alpha-ZrSi (Pnma), (110) surface, 8.3 Å film; DFT-PBEsol; density of states within about 0.2 eV of the Fermi level: 0.486 states/eV per atom
YAlN2 (Pna21, No. 33); DFT (LDA); calculated smallest direct gap: 2.377 eV
Fr3FeF6 (Fm-3m, No. 225); DFT-PBEsol; volume: 21.9 Å³/atom
alpha-PbO2-type stannic oxide (Pbcn, No. 60), substitutional Cu impurity at the Sn site, 1 out of 16; DFT (r2SCAN); calculated gap between filled and empty levels: 0.199 eV
Ba2UMnS4O2 (I4/mmm); r2SCANh; net moment: 0.50 μB/atom
NbRu3Si2 (P4/mmm, No. 123), substitutional W impurity at the Nb site, 1 out of 4; DFT (r2SCAN); substitution energy: 0.54 eV
HfTi4MoN6 (C2/m, No. 12); DFT (r2SCAN); density of states within about 0.4 eV of the Fermi level: 0.397 states/eV per atom
BaSrCa2Te8 (P422, No. 89); MS0; energy of formation: -1.22 eV/atom
Hf4CN2 (I-4m2, No. 119), substitutional Cl impurity at the N site (site 1 of 2), 1 out of 10; rev-vdW-DF2; density of states within about 0.4 eV of the Fermi level: 0.469 states/eV per atom
Sr2MgNiIn6 (P-3m1); DFT-PBEsol; bulk modulus: 46 GPa
Ga6P4SbAs (C222, No. 21); GW (G₀W₀@r2SCAN); calculated widest gap near the Fermi level: 1.460 eV; calculated gap between filled and empty levels: 1.460 eV
SrN6 (010) surface (Fddd, No. 70), 8.6 Å slab; DFT (LDA); calculated smallest direct gap: 3.558 eV
Ru2CoCu (11-20) surface (P-6m2, No. 187), 3.9 Å slab; DFT (LDA); density of states within about 0.2 eV of the Fermi level: 1.455 states/eV per atom; spin polarisation near the Fermi level: -16.99 %; largest spin moment on one atom: 1.705 μB
ScMnGe (P-62m), (10-10) surface, 5.6 Å film; DFT (r2SCAN); density of states within about 0.2 eV of the Fermi level: 0.704 states/eV per atom; spin polarisation near the Fermi level: -7.58 %; largest spin moment on one atom: 4.170 μB
tribarium silicate (Ba3SiO5) (P-43m, No. 215), substitutional Sb impurity at the Si site, 1 out of 4; hybrid DFT (HSE06); substitution energy: 7.19 eV
ordered In0.25Ga0.75Se (P63mc, No. 186); HSE06+D3(BJ); calculated widest gap near the Fermi level: 1.535 eV; calculated gap between filled and empty levels: 1.535 eV
WC-type tantalum mononitride, substitutional Na impurity at the Ta site, 1 out of 18; r2SCAN-L (remark: doubtful: it includes the strain energy of another functional's geometry); substitution energy: 3.57 eV
Al3PAs2 (Pm), neutral As vacancy (site 3 of 4), 48-atom cell; revTPSS; calculated widest gap near the Fermi level: 0.903 eV; calculated gap between filled and empty levels: 0.318 eV
KNa2Au3P2 (R-3m, No. 166); hybrid DFT (HSE06); calculated band gap: 0.90 eV
Mg4Bi3 (I-43d, No. 220), neutral vacancy on the Mg sublattice, 28-atom cell, Bi-rich growth conditions; DFT-PBEsol; defect formation energy: 0.79 eV
Nb3Mo3AgAl (R3, No. 146); r2SCAN+SOC; density of states within about 0.4 eV of the Fermi level: 1.003 states/eV per atom
SrS3 (Aea2), (010) surface, 16.1 Å film; HISS; calculated band gap: 2.74 eV
PtPd3Se8 (C2/m), sheet, 2 layers; DFT (LDA); work function: 5.27 eV
NaBaTa2O6 (C2/m, No. 12), substitutional C impurity at the O site (site 2 of 2), 1 out of 18; hybrid DFT (HSE06); substitution energy: 5.47 eV